Compound & Symmetry & Functional & net spin moment [μB per atom] \\
\hline
orthorhombic Cs2FeS2 & Ibam & revPBE & 0.80 \\